Simulation summary

Within PBEsol (partly with r2SCAN force constants) + T-matrix and Boltzmann transport, a Mn dopant on a Ga site in corundum-type Ga$_{2}$O$_{3}$ (q = +1, 3 unpaired e⁻, directional avg., excl. free-carrier scattering) (remark: the same calculation in r2SCAN missed its lab check on dopants that give free carriers; the defect's scattering is probably a little low; leaves out scattering by the defect's spin or reorientation) is found to have a phonon thermal conductivity at 300 K and a defect density of 1 × 10¹⁷ cm⁻³ of 15.3 W/(m K), a lattice thermal conductivity κ$_{L}$ (300 K, 1e18 defects/cm³) of 15.2 W/(m K), a κ$_{ph}$ (T = 300 K, n$_{def}$ = 1 × 10¹⁹ cm⁻³) of 15.2 W/(m K), a lattice thermal conductivity κ$_{L}$ (300 K, 1e20 defects/cm³) of 14.7 W/(m K) and a κ$_{lat}$(300 K) at a defect concentration of 1×10²¹ cm⁻³ of 11.7 W/(m K).
Within optB88-vdW on rev-vdW-DF2 geometries, an ordered monolayer of the sulfonic acid C12H26O3S (R-SO3H → RSO3* + H*, R = dodecyl, H* on a surface anion) on bare RuO2(110) (5.1 molecules per nm², 2 per cell) (remark: this kind of calculation missed its lab check; r2SCAN+rVV10's magnetism here may be an artefact; such changes were mostly too negative; noisy by about 0.05 eV; not every molecule is bonded to the surface; protons moved, so the layer isn't quite the equation's product; without spin, though the layer may be magnetic) is found to have a ΔΦ of -1.00 eV.